In the lab, SiC (F-43m) shows a density of 3.2 g/cm³ (3C, 300 K) and a cohesive energy of 1185 kJ/mol (zinc blende). When 3C-SiC (F-43m) is calculated with r2SCAN, the density is 3.22 g/cm³, the energy above competing phases is -299 meV/atom and the cohesive energy is 6.44 eV/atom.